{"compound": "Ga2IrRhBa", "space_group": "I-4m2", "method": "r2SCAN+rVV10+SOC", "formation energy [eV/atom]": -0.6}